First-principles data

Cu2CdGeTe2S2 in C2 by a calculation of effective masses (r2SCAN on HSE06's structure, without spin-orbit coupling) -> lightest principal electron mass 0.10 m_0, heaviest principal electron mass 0.13 m_0, electron density-of-states effective mass 0.10 m_0, vertical energy gap from the conduction band edge to the next band up 1.41 eV, minimum interband spacing to the next-higher band over near-edge electron states 1.32 eV, energy separation between the CBM and the opposite-spin conduction band edge 0.00 eV
ZnIn2SnP4 in I-4 by DFT-r2SCAN -> lightest principal electron mass 0.10 m_0, heaviest principal electron mass 0.10 m_0, vertical energy gap from the conduction band edge to the next band up 0.74 eV, minimum interband spacing to the next-higher band over near-edge electron states 0.69 eV, energy separation between the CBM and the opposite-spin conduction band edge 0.00 eV, hole effective mass in the lightest direction 0.44 m_0